Compound & Symmetry & Case & Theory & Remark & Result \\
\hline
Ir(111), with a quarter layer of O in fcc hollows (2×2) & - & Cl atom (bonded to W; Cl-W 2.30 Å) of intact adsorbed WOCl4, coverage 0.98 per nm² & r2SCAN+rVV10 & partly dissociated, with a bond stretched by over 18%; at best metastable, as a reacted form is lower; a bond of the surface opens & height above the adsorbate-free surface's top heavy atom 3.9 Å \\
cubic boron nitride & - & vacancy-Si pair (V_{N}–Si_{B}), lowest-energy structure taken separately for each charge & DFT-r2SCAN & not checked against measurements & relaxation volume (charge +1, Fermi level at the valence band top) 3.8 Å³; relaxation volume (charge +1, Fermi level at the conduction band bottom) 4.3 Å³; slope of the formation energy with tensile biaxial strain in the (001) plane (charge +1, Fermi level at the valence band top, minimum over orientations) -206 meV/%; slope of the formation energy with tensile biaxial strain in the (001) plane (charge +1, Fermi level at the valence band top, maximum over orientations) -116 meV/%; slope of the formation energy with tensile strain under uniaxial stress along [110] (charge +1, Fermi level at the valence band top, minimum over orientations) -184 meV/%; slope of the formation energy with tensile strain under uniaxial stress along [110] (charge +1, Fermi level at the valence band top, maximum over orientations) 18 meV/% \\
thermal ALD of CoAl on Al/Co-terminated CoAl(110) from Co2(CO)8, then AlH(CH3)2 & - & doses: 10 Pa for 2 s then 100 Pa for 10 s, with 5 s purges & a mean-field microkinetic model on RPBE//rev-vdW-DF2 (worse than guessing on published processes) & this model missed its lab check; growth from the precursor alone may be false; the model has no sink for the precursor's carbon, so any that stays limits growth; unlimited, CVD-like growth from an endless supply of gas, off the film's composition, with solid C favoured & net Co growth per cycle (200 °C) 8500 atoms/nm² \\
anatase TiO2 & I41/amd & Cr on Ti's site, charge 0, spin 1, about C2v symmetry, nucleus: Ti with 6 O at 1.94 to 1.98 Å, 3.75 Å from the atom with the most spin, mean of 2 alike & DD-PBE0 on HSE06 geometries & hardly checked against measurements for such a metal & isotropic ⁴⁷Ti hyperfine coupling a 0.73 MHz; axial ⁴⁷Ti hyperfine coupling b (A∥ = a + 2b) -0.08 MHz \\
Si0.5Ge0.5(100) with all dimers as OH–Si–Ge–H, alternating in orientation along the row & - & Si atom (in H2ISi; bonded to 2 H and I, and to Ge of the surface) of reacted SiH2I2 (split into H2ISi (on Ge) and I (on Si)), adsorption density 0.82 nm⁻² & r2SCAN on r2SCAN+rVV10 geometries & one random arrangement of the alloy; other products may be lower & Bader charge of Si (ground state) 1.87 e; Bader charge of Si (with the core hole, counting its charge) 0.80 e; adsorbate's gain of Bader electrons with the core hole (which overstates the charge transfer) 0.69 \\
interstitial O in non-crystalline Ga-Zn oxide of metal ratio Ga:Zn = 2:1 & - & peroxide site (stable at charge 0), O(1) coordinated by Ga 1.96 Å, Zn 2.02 Å, O(2) by Zn 1.98 Å, Ga 1.98 Å & DD-PBE0 & a learned potential made the glass; not checked against measurements, and a related check on crystals missed; a single hole may be bound too weakly; one site in one model; includes a lasting rearrangement of the glass & effective correlation energy U -1.16 eV \\
amorphous In-Zn oxide (In:Zn = 2:1) & - & O atom (bonded to 2 In and 2 Zn at 2.02 to 2.20 Å), defect-free, quenched sample 3 & HSE06 on r2SCAN geometries & such values missed their lab check; a learned potential made the glass & quadrupole coupling C_Q of ¹⁷O -3.27 MHz \\
S diffusion in the Σ9 symmetric tilt grain boundary of fcc Cu with (114) boundary plane and [1-10] tilt axis & - & - & DFT-PBEsol & the same calculation in r2SCAN missed its lab check & segregation energy from its most stable site in bulk Cu (negative if bound) -0.49 eV \\